- ordered Hg0.25Cd0.75Te (100) in P-43m, #215: r2SCAN+rVV10 E_surf 0.44 J m⁻²
- Ga4BiAs3 in P-43m, #215: HSE06+D3 average volume per atom 24.0 Å3/atom